When CaYCuAl (space group F-43m) is calculated with PET-OMat-S (machine-learned potential), the bulk modulus is 53 GPa.
We ran HSE12s on CuInSiS₄ (space group I4̄, tetragonal) and found that its calculated band gap is 2.90 eV.